Simulation summary

amorphous Al19.2Si14.6La4.6O54.8N6.8
functional: DFT (r2SCAN)
remark: a learned potential made the glass
formation energy: -2.897 eV/atom

amorphous Ge37Se63
functional: r2SCAN+D3
remark: a learned potential made the glass
formation energy: -0.185 eV/atom

amorphous Ge35Se65
functional: r2SCAN+D3
remark: a learned potential made the glass
formation energy: -0.179 eV/atom

amorphous Si28.6Sc7.1O57.2N7.1
functional: DFT (r2SCAN)
remark: a learned potential made the glass
formation energy: -2.794 eV/atom

amorphous S-As-Ga (15 at.% As and 6 at.% Ga, balance S)
functional: r2SCAN+D3
remark: a learned potential made the glass
formation energy: -0.0646 eV/atom

amorphous As-Se-Te (43.7 at.% Se and 12.3 at.% Te, balance As)
functional: r2SCAN+D3
remark: a learned potential made the glass
formation energy: 0.0129 eV/atom

amorphous Sb12Si10Se58.5Te19.5
functional: r2SCAN+D3
remark: a learned potential made the glass
formation energy: -0.135 eV/atom

amorphous Al45Mg36Si19 oxide
functional: DFT (r2SCAN)
remark: a learned potential made the glass
formation energy: -2.999 eV/atom

amorphous Al50Si27La23 oxide
functional: DFT (r2SCAN)
remark: a learned potential made the glass
formation energy: -3.233 eV/atom

amorphous Si-Sr-O (cation ratio Si:Sr = 90:10)
functional: DFT (r2SCAN)
remark: a learned potential made the glass
formation energy: -2.955 eV/atom

amorphous Si81Al10La9 oxide
functional: DFT (r2SCAN)
remark: a learned potential made the glass
formation energy: -3.003 eV/atom

amorphous Sb25As15Se60
functional: r2SCAN+D3
remark: a learned potential made the glass
formation energy: -0.128 eV/atom

amorphous La-Si-Y-O (cation ratio La:Si:Y = 38:38:24)
functional: DFT (r2SCAN)
remark: a learned potential made the glass
formation energy: -3.476 eV/atom

amorphous Si59Al35Ti6 oxide
functional: DFT (r2SCAN)
remark: a learned potential made the glass
formation energy: -2.974 eV/atom

amorphous Se-Si (19 at.% Si, balance Se)
functional: r2SCAN+D3
remark: a learned potential made the glass
formation energy: -0.194 eV/atom

amorphous Al-Si-Ta-O (cation ratio Al:Si:Ta = 49:33:18)
functional: DFT (r2SCAN)
remark: a learned potential made the glass
formation energy: -2.981 eV/atom